According to r2SCAN+rVV10 shifted to the HSE06 gap, C20H18 in C2 has a direct absorption onset at α = 1 μm⁻¹ of 4.06 eV, a theoretical absorption edge offset above E_g of 0.25 eV, a direct absorption onset at α = 10 μm⁻¹ of 4.07 eV, a direct contribution to the absorption coefficient at 589 nm of 0.00 per μm and an ideal solar cell efficiency for a 0.5 μm thick absorber with direct absorption only of 0.0 %.